Calculated properties

Crystal	Symmetry	Method	Formation energy [eV per atom]
tetragonal TiVN	P4/nmm	r2SCAN	-1.35
triclinic Co₂O(PO₄)	P1	r2SCAN+U	-1.69
hexagonal LiLa₃SiS₇	P6₃	HSE06	-1.97
triclinic Li₉Fe₅O₁₄	P1	r2SCAN+U	-1.78